Computed values

Task: estimate the RPBE on rescaled r²SCAN geometries result for the V_Mo–O complex in Mo3Al (Pm-3n, no. 223) (O next to 1 Al and 3 Mo) (remark: not checked against measurements).
Answer: ZPE-uncorrected E_bind(O_i–vacancy) with attraction taken as positive 2.06 eV and vacancy trap binding energy for the oxygen interstitial (attraction positive, r2SCAN ZPVE included) 2.10 eV